Computed values

CH3CH(CH3)N on Al-terminated θ-CuAl2(001) / rev-vdW-DF2 / net Bader charge on the adsorbate -1.66 e / work function change on adsorption (one adsorbate per 1.46 nm²) -0.32 eV / highest harmonic wavenumber of the adsorbate 3008 cm-1
InMe3 adsorbed on bare α-quartz SiO2(0001), closed by siloxane bridges, coverage 0.70 × 10¹⁴ cm⁻², molecular state / r²SCAN+rVV10 / net Bader charge on the adsorbate 0.01 e / vacuum level shift on adsorption 0.15 eV
CHCHCHCCHO/Cu(111) adsorption system / rev-vdW-DF2 / net Bader charge on the adsorbate -0.99 e / work function change on adsorption (one adsorbate per 0.9 nm²) -0.64 eV / highest harmonic wavenumber of the adsorbate 3015 cm-1
cyclo[CH2CH2CH2CH2CH] adsorbed on Si-terminated PtSi(011) (axes b < a < c) / rev-vdW-DF2 / net Bader charge on the adsorbate -0.58 e / work function change on adsorption (one adsorbate per 1.58 nm²) -0.34 eV / highest harmonic wavenumber of the adsorbate 2990 cm-1
SF6 on chlorine-terminated monoclinic HfO2(-111) with terminal and bridging Cl densities of 2.3 and 6.9 per nm², coverage 0.76 × 10¹⁴ cm⁻², molecular state / r²SCAN+rVV10 / net Bader charge on the adsorbate -0.02 e / vacuum level shift on adsorption -0.07 eV
Mo(PF3)2/Mo(110) adsorption system / rev-vdW-DF2 (remark: some starts fell apart, so it may be short-lived) / net Bader charge on the adsorbate -0.67 e / work function change on adsorption (one adsorbate per 1.12 nm²) 0.21 eV / highest harmonic wavenumber of the adsorbate 784 cm-1
CH3 adsorbed on CHC-precovered Rh(111) with 4.0 CHC per nm², in-plane cell area 1.01 nm² / rev-vdW-DF2 (remark: the surface itself rearranges; the layer rearranges into a lower form than its reference) / net Bader charge on the adsorbate -0.13 e / work function change on adsorption 0.00 eV / highest harmonic wavenumber of the adsorbate 3025 cm-1
CH3CO/Co(0001) adsorption system / rev-vdW-DF2 / net Bader charge on the adsorbate -0.57 e / work function change on adsorption (one adsorbate per 0.85 nm²) -0.50 eV / highest harmonic wavenumber of the adsorbate 3028 cm-1
CH3C(C)OH adsorbed on Ir(211) / rev-vdW-DF2 / net Bader charge on the adsorbate -0.16 e / work function change on adsorption (one adsorbate per 1.09 nm²) -0.42 eV / highest harmonic wavenumber of the adsorbate 3296 cm-1
Al/Ni-terminated NiAl(110) with adsorbed CH3C(CH3)N / rev-vdW-DF2 / net Bader charge on the adsorbate -1.12 e / work function change on adsorption (one adsorbate per 0.94 nm²) -0.82 eV / highest harmonic wavenumber of the adsorbate 3003 cm-1
SiBrI on a C54 TiSi2(131) surface terminated by both Si and Ti atoms (indexed with a < b < c) / rev-vdW-DF2 (remark: a bond is so stretched that an adsorbate may be little more than its pieces; some starts fell apart, so it may be short-lived) / net Bader charge on the adsorbate -0.88 e / work function change on adsorption (one adsorbate per 1.11 nm²) 0.41 eV / highest harmonic wavenumber of the adsorbate 378 cm-1
SiH3 adsorbed on Ru(0001) precovered with 11.8 O per nm², 1.02 nm² cell / rev-vdW-DF2 / net Bader charge on the adsorbate 0.32 e / work function change on adsorption -0.41 eV / highest harmonic wavenumber of the adsorbate 2158 cm-1
AlMeCl2 adsorbed on bare RuAl(110), coverage 1.00 per nm², intact / r²SCAN+rVV10 (remark: at best metastable, as a reacted form is lower in r2SCAN+rVV10) / net Bader charge on the adsorbate -0.07 e / work function change on adsorption 0.13 eV
atomic O adsorbed on hydroxylated α-Al2O3(1-102), with 4.1 terminal OH and 4.1 bridging OH per nm², adsorbate surface density 0.82 × 10¹⁸ m⁻² / r²SCAN+rVV10 (remark: a bond of the surface opens) / net Bader charge on the adsorbate -0.74 e / vacuum level shift on adsorption 0.19 eV / magnitude of the adsorbate's Hirshfeld spin moment 0.00 μB
adsorbed H2O on a bare β-Ga2O3 (010) surface, coverage 0.73 × 10¹⁴ cm⁻², molecular state / r²SCAN+rVV10 (remark: the surface is metastable, as it has a lower form) / net Bader charge on the adsorbate 0.03 e / vacuum level shift on adsorption -0.41 eV
CF4 adsorbed on a freestanding graphene sheet, coverage 0.77 × 10¹⁴ cm⁻², molecular state / r²SCAN+rVV10 / net Bader charge on the adsorbate -0.02 e / work function change on adsorption -0.01 eV